Computed values

Crystal & Symmetry & Case & Theory & Remark & Computed E$_g$ (direct) [eV] \\
\hline
Al$_2$CaTe$_4$ & I422 & - & B1WC & - & 2.296 \\
MgCdTe2 & P-4m2 & +3% biaxial strain in the (001) plane, other dimensions held & TASK & - & 2.664 \\
Ga$_2$Se$_2$Te & I4$_1$md & (100) plane strained biaxially by +4.5%, remaining dimensions unchanged & B1WC & - & 2.163 \\
Cu$_2$SiSe$_3$ & Imm2 & constrained to the Cu$_2$SiS$_3$ lattice & MS2 & doubtful: the gap is so narrow that the bands may be crossed or inverted & 0.195 \\